Calculated properties

crystal & case & method & remark & result \\
\hline
Si(111), with one H on each top Si atom & etch step H2O2(g) → H2O (near the surface, with no covalent bond to it) + O (on its neighbour Si and the site's own Si), with the surface's Si-Si (the named bond) parted (the first reaction of H2O2 near the Si-Si back bond of (*Si)3SiF), 1.15 nm² cell & RPBE//r2SCAN+rVV10 & not checked against measurements & binding energy of the reactant on the surface before reaction (negative if bound) 0.10 eV; energy of reaction, separated reactants to product -3.90 eV \\
OH-terminated α-cristobalite SiO$_{2}$(101), 4.9 single SiOH/nm² & reaction O-SiMe3* + H → O-SiMe2(CH2)* + H2 (hydrogen abstraction by a radical; following O-H* + SiMe3(NMe2) → O-SiMe3* + HNMe2; the grafted Si is bonded to one O of the surface), slab model with a 1.63 nm² lateral cell & ωB97M-V//r2SCAN+rVV10 & not checked against measurements & pre-reaction adsorption energy, negative when bound 0.04 eV; net reaction energy including product desorption, from separated reactants to separated products -0.04 eV; pre-desorption reaction energy, from separated reactants to adsorbed products -0.07 eV; E$_{des}$ of the gaseous product 0.02 eV \\